{"formula": "pristine p(2×2)-reconstructed Ge(100) with buckled dimers", "case": "surface Ge atom (bonded to 3 Ge, and to Si of the adsorbate; 0.3 Å below the adsorbate-free surface's top heavy atom; one of 3 alike) beside the adsorbed product of the step SiCl3* → SiCl2* + Cl* (earlier: Si2Cl6 dissociates at its bond to SiCl3; SiCl3 = trichlorosilyl), coverage 0.78 × 10¹⁴ cm⁻²", "xc": "r2SCAN+rVV10", "remark": "the product may have lower forms", "lower end of the Ge–Ge bond-length range [Å]": 2.47, "longest Ge-Ge bond distance [Å]": 2.58, "r(Ge_surf–Si_ads) [Å]": 2.49}